First-principles data

| Crystal | Case | Theory | C-I distance (breaking bond) [Å] | C-I Mayer bond order (breaking bond) | Co-C distance (forming bond) [Å] | Co-C Mayer bond order (forming bond) | Co-I distance (forming bond) [Å] | Co-I Mayer bond order (forming bond) |
|---|---|---|---|---|---|---|---|---|
| transition state for the oxidative addition reaction CoH(PF₃)₃ + CH₃CH₂I → CoH(C₂H₅)I(PF₃)₃ in the gas phase | S = 0 pathway | ωB97X-D3(BJ) | 2.52 | 0.59 | 2.53 | 0.32 | 2.57 | 0.62 |